Computed values

We ran HSE on the S_N–Ca_Ga complex in hexagonal GaN and found that its M_tot (q = +1) is 1 Bohr magnetons and its M_tot (q = 0) is 0 Bohr magnetons.

We ran HSE on the B_N defect in hexagonal BN and found that its M_tot (q = 0) is 0 Bohr magnetons, its M_tot (q = -1) is 1 Bohr magnetons and its M_tot (q = -2) is 0 Bohr magnetons.

We ran HSE on the v_O–v_Hf complex in HfSiO4 (I4_1/amd, tetragonal) (remark: the host may rearrange around v_Hf–v_O(+3); v_Hf–v_O(+3) may not be converged) and found that its M_tot (q = +3) is 1 Bohr magnetons.

We ran HSE on Sr on Hf's site next to Y on Hf's site in HfZrO4 (Pc) (an ordered alloy) (remark: the host may rearrange around Sr_Hf–Y_Hf(+2); another spin is within 0.1 eV) and found that its M_tot (q = +2) is 3 Bohr magnetons.

When a vacancy of Hf next to interstitial Li in monoclinic HfO2 (P21/c) is calculated with HSE, the M_tot (q = -1) is 0 Bohr magnetons.

When In on Zn's site next to Na on Zn's site in wurtzite ZnO (P63mc) is calculated with HSE, the M_tot (q = 0) is 0 Bohr magnetons.

When the As_Si–As_Si complex in 4H-SiC is calculated with HSE, the M_tot (q = +2) is 0 Bohr magnetons.

We ran HSE on the La_Al–C_Al complex in corundum (Al2O3) and found that its M_tot (q = +2) is 1 Bohr magnetons, its M_tot (q = +1) is 0 Bohr magnetons, its M_tot (q = 0) is 1 Bohr magnetons, its M_tot (q = -1) is 0 Bohr magnetons and its M_tot (q = -2) is 1 Bohr magnetons.